Q: What does DD-PBE0 give for Si self-diffusion along the Σ3 (112)[1-10] symmetric tilt grain boundary in diamond-cubic Si (charge 0) (remark: not checked against measurements)?
A: The E$_m$ of the Si vacancy along [1$\bar{1}$0] is 1.06 eV, the E$_m$ of the Si vacancy along [11$\bar{1}$] is 1.48 eV, the E$_m$(Si_i) along [1$\bar{1}$0], self-interstitial is 0.39 eV and the E$_m$(Si_i) along [11$\bar{1}$], self-interstitial is 1.35 eV.